Calculated properties

At the r2SCAN meta-GGA level, BaNd2PdO5 (P4/mbm) shows a Ba root mean square displacement (1D RMSD) at 298 K of 0.094 Å, a Nd root mean square displacement (1D RMSD) at 298 K of 0.065 Å, a Pd root mean square displacement (1D RMSD) at 298 K of 0.061 Å and an O root mean square displacement (1D RMSD) at 298 K of 0.093 Å.